According to r²SCAN, Sn on Ga's site with added H near the interface of amorphous SiO2 on β-Ga2O3(-201) (2.6 Å into the β-Ga2O3 from interface 1) (remark: one site in one model; this method missed its lab check) has an equilibrium O-H bond length, charge state +2 of 1.006 Å, a harmonic O-H stretch wavenumber, charge state +2 of 2932 cm^-1, an anharmonic ν(O-H), q = +2 of 2493 cm^-1, a harmonic ω(O-D) at charge state +2 of 2135 cm^-1 and an anharmonic O-D stretching frequency, charge state +2 of 1910 cm^-1.
At the r²SCAN level, a complex of one oxygen vacancy and 2 hydrogen atoms near the interface of HfO2 on Si(001) (2.7 Å into the amorphous HfO2 from interface 1, the upper (001) face of Si against HfO2) (remark: one site in one model; this method missed its lab check) shows an equilibrium O-H bond length, charge state +2 of 0.968 Å, a harmonic O-H stretch wavenumber, charge state +2 of 3688 cm^-1, an anharmonic ν(O-H), q = +2 of 3488 cm^-1, a harmonic ω(O-D) at charge state +2 of 2685 cm^-1 and an anharmonic O-D stretching frequency, charge state +2 of 2579 cm^-1.
At the r²SCAN level, the H-decorated C_O defect in the near-interface region of a-Al2O3 on bixbyite In2O3(001) (0.4 Å into the amorphous Al2O3 from interface 1) (remark: one site in one model; the passivant doesn't stay bonded at the defect; its depth differs with its charge; this method missed its lab check) shows an equilibrium O-H bond length, charge state +7 of 0.974 Å, a harmonic O-H stretch wavenumber, charge state +7 of 3612 cm^-1, an anharmonic ν(O-H), q = +7 of 3431 cm^-1, a harmonic ω(O-D) at charge state +7 of 2630 cm^-1 and an anharmonic O-D stretching frequency, charge state +7 of 2533 cm^-1.
At the r²SCAN level, Al on Ga's site with added H near the interface of amorphous Al2O3 on β-Ga2O3(-201) (2.3 Å into the β-Ga2O3 from interface 1) (remark: one site in one model; its depth differs with its charge; this method missed its lab check) shows an equilibrium O-H bond length, charge state +1 of 1.050 Å, a harmonic O-H stretch wavenumber, charge state +1 of 2185 cm^-1, an anharmonic ν(O-H), q = +1 of 1513 cm^-1, a harmonic ω(O-D) at charge state +1 of 1591 cm^-1 and an anharmonic O-D stretching frequency, charge state +1 of 1186 cm^-1.